Simulation summary

We ran PBE on the (100) surface of PtNiGe2 [Pmn21] (7.3 Å film) and found that its vacuum work function is 4.6 eV.